Simulation summary

At the evGW@r2SCAN level, cubic NbCoSi [F-43m, No. 216] shows a calculated band gap of 0.8 eV.